Calculated properties

We ran GW (G0W0@PBE) on trigonal Pb3S2Se (No. 164) and found that its theoretical band gap is 0.62 eV.
We ran DFT-PBEsol on NbZrSi2O8 (I-4m2) (+3% biaxial strain in the (110) plane) and found that its density of states within about 0.4 eV of the Fermi level is 0.268 states/eV per atom and its mean in-plane stress, positive in tension is 8.673 GPa.
When trigonal VReS2Se2 (No. 156) is calculated with PBE+D3(BJ), the magnetic moment is 0.08 μB/atom.
When rhombohedral ordered Ge0.2Si0.8 (No. 166) (-0.5% biaxial strain in the (0001) plane) is calculated with GFN1-xTB (tight binding), the energy relative to the unstrained cell is 0.609 meV/atom and the mean in-plane stress, positive in tension is -0.872 GPa.
When trigonal CuGaSSe (No. 156) (+1.5% uniaxial strain along [0001]) is calculated with PET-MAD-S 1.6 (machine-learned potential), the volume is 20.8 Å³/atom.
We ran rev-vdW-DF2 on a sheet of Ge2MnTe4 and found that its formation energy is -0.06 eV/atom.
We ran DFT-PBEsol on monoclinic Mo6C5 (No. 12) and found that its formation energy is -0.04 eV/atom.
When trigonal InGa2Al3N6 (No. 156) (-3% uniaxial strain along [0001]) is calculated with DFT-PBEsol, the theoretical band gap is 1.37 eV.